According to AM05, Nb₅C₄N in No. 166 (remark: doubtful: it includes the strain energy of another functional's geometry) has an energy of formation of -0.77 eV per atom.
At the DFT-HSE06 level, MoPt₄ in No. 139 shows an energy of formation of -0.23 eV per atom.